Q: What does DFT (r2SCAN) give for HfRe2 (P63/mmc, No. 194)?
A: The quasi-static Q_LSPR (−ε1/ε2) at 800 nm is 0.00, the reflectance (800 nm) is 60 % and the light transmittance τv of a layer of thickness 10 nm under daylight illumination is 14 %.

Q: What does DFT (r2SCAN) give for BaMgSi (P4/nmm, No. 129)?
A: The quasi-static Q_LSPR (−ε1/ε2) at 800 nm is 0.00, the reflectance (800 nm) is 43 %, the light transmittance τv of a layer of thickness 10 nm under daylight illumination is 21 % and the difference in reflectivity between polarization directions at a wavelength of 800 nm is 1 points.